Calculated properties

gaseous Te(iPr)Cl, name: chloro(isopropyl)tellurium
functional: ωB97M-V without VV10//ωB97X-D3(BJ)
remark: not checked against measurements
orientationally averaged static electronic polarizability: 13.9 Å3

gaseous RuI(CO)3, name: tricarbonyliodoruthenium
functional: ωB97M-V without VV10//ωB97X-D3(BJ)
remark: not checked against measurements
orientationally averaged static electronic polarizability: 17.9 Å3

gaseous SiH3(hfac), name: (hexafluoroacetylacetonato)silane
functional: ωB97M-V without VV10//ωB97X-D3(BJ)
remark: not checked against measurements
orientationally averaged static electronic polarizability: 14.9 Å3

gaseous WO2H, name: hydridodioxotungsten
functional: ωB97M-V without VV10//ωB97X-D3(BJ)
remark: not checked against measurements
orientationally averaged static electronic polarizability: 6.97 Å3

gaseous WCl5(SMe), name: pentachloro(methanethiolato)tungsten
functional: ωB97M-V without VV10//ωB97X-D3(BJ)
remark: not checked against measurements
orientationally averaged static electronic polarizability: 24.6 Å3

gaseous GaEt, name: ethylgallium
functional: ωB97M-V without VV10//ωB97X-D3(BJ)
remark: not checked against measurements
orientationally averaged static electronic polarizability: 9.90 Å3

gaseous Si(NH2)(OMe)3, name: aminotrimethoxysilane
functional: ωB97M-V without VV10//ωB97X-D3(BJ)
remark: not checked against measurements
orientationally averaged static electronic polarizability: 12.1 Å3

gaseous Ti(OtBu)3, name: tris(tert-butoxo)titanium
functional: ωB97M-V without VV10//ωB97X-D3(BJ)
remark: not checked against measurements
orientationally averaged static electronic polarizability: 30.1 Å3

gaseous MoOCl(OiPr), name: chloro(isopropoxo)oxomolybdenum
functional: ωB97M-V without VV10//ωB97X-D3(BJ)
remark: not checked against measurements
orientationally averaged static electronic polarizability: 14.7 Å3

gaseous InH2(NMe3), name: dihydrido(trimethylamine)indium
functional: ωB97M-V without VV10//ωB97X-D3(BJ)
remark: not checked against measurements
orientationally averaged static electronic polarizability: 14.9 Å3